First-principles data

r2SCAN+U gives CrF₅Zn (P2₁/c) an electron m* (∥ c) of 0.82 mₑ and an electron effective mass along b of 34 mₑ.
r2SCAN+rVV10 predicts that RuOBrCl (Imm2) has an electron effective mass along b of 0.17 mₑ and an electron effective mass me* along the a direction of 7.7 mₑ.
r2SCAN+rVV10 gives Rb3Pm3ZrS8 (R-3m) an electron eff. mass (ab plane) of 0.54 mₑ and an electron m* (∥ c) of 1.6 mₑ.
r2SCAN+U predicts that CoCu₂F₆ (C2/m) has an effective electron mass at 18° to the ab-plane normal of 11 mₑ and an electron effective mass along b of 12 mₑ.
r2SCAN+U predicts that O₁₄P₄V₃Zn (P2₁/c) has an electron effective mass at 2° from [10−1] of 0.68 mₑ, an electron effective mass along b of 0.72 mₑ and an electron effective mass at 16° from [101] of 0.79 mₑ.
r²SCAN predicts that O₆PdV₂ (C2/m) has a conduction-band effective mass at 18° from the c axis of 0.85 mₑ, an electron eff. mass (18° off the (100) normal) of 2.5 mₑ and an electron effective mass along b of 3.3 mₑ.
r2SCAN+rVV10 predicts that BrClINbO (C2) has a conduction-band effective mass at 12° from the c axis of 4.8 mₑ, an electron effective mass along b of 8.1 mₑ and an electron eff. mass (12° off the (100) normal) of 9.8 mₑ.
r2SCAN+U gives Cr₃Fe₂O₁₂ (P2₁/c) an electron eff. mass (19° off the (100) normal) of 15 mₑ, an electron effective mass along b of 18 mₑ and a conduction-band effective mass at 19° from the c axis of 42 mₑ.